First-principles data

DFT-HSE06 gives an O vacancy with added S near the interface of amorphous Al2O3 on amorphous InGaZn4O7 (0.1 Å into the amorphous Al2O3 from interface 1) (remark: one site in one model; a metastable level; the defect moves or rebonds away from this site; its depth differs with its charge; this method missed its lab check) a thermodynamic transition level ε(+4/+3) relative to the valence band maximum of amorphous InGaZn4O7 of 1.45 eV.

DFT-HSE06 gives near-interface N_O plus H in an a-HfO2/a-InGaZn4O7 stack (2.7 angstroms inside the InGaZn4O7 (amorphous) from interface 1) (remark: one site in one model; a metastable level; the passivant doesn't stay bonded at the defect; includes a wider rearrangement of the stack; its depth differs with its charge; this method missed its lab check) a thermodynamic transition level ε(+2/+1) relative to the valence band maximum of amorphous InGaZn4O7 of 1.20 eV.